Calculated properties

When the reaction HCOOH* → HCO* + OH* on Ir(111) precovered with 1.9 (EtCp) per nm² (1.61 nm² of surface per periodic cell) is calculated with harmonic transition-state theory on rev-vdW-DF2 (remark: this method missed its lab check on clean surfaces' barriers), the base-10 logarithm of the forward reaction rate constant in s⁻¹ at 200 °C is 7.3, the base-10 logarithm of the forward reaction rate constant in s⁻¹ at 300 °C is 7.8, the base-10 logarithm of the forward reaction rate constant in s⁻¹ at 400 °C is 8.1 and the log10 of the backward rate constant in site⁻¹ s⁻¹ at 300 °C and unit coverages is 9.1.
We ran r2SCAN + T-matrix on an interstitial Zn atom in AlSb (charge state q = 0) (remark: not checked against measurements) and found that its first (lowest) phonon-scattering resonance frequency, from phase shifts, whether sharp or broad is 3.3 THz.